First-principles data

| Crystal | Case | Theory | Remark | Result |
|---|---|---|---|---|
| clean, dimerized Si₀.₅Ge₀.₅(100) with p(2x2) dimer buckling | Si atom (bonded to 2 H and 2 I) of intact adsorbed SiH2I2, surface concentration Γ = 0.82 nm⁻² | r²SCAN on r²SCAN+rVV10 geometries | one random arrangement of the alloy; at best metastable, as a reacted form is lower | Q_Bader of Si (ground state) 2.30 e |
| adsorbate-free Co(0001) | C atom (bonded to 2 O and C) of intact adsorbed EtCOOH, surface concentration Γ = 1.19 nm⁻² | PBEsol ΔSCF on r²SCAN+rVV10 geometries | its lab check passed, but had no case like this | C 1s BE (vs. EF, one-point calibration to experiment) 287.45 eV |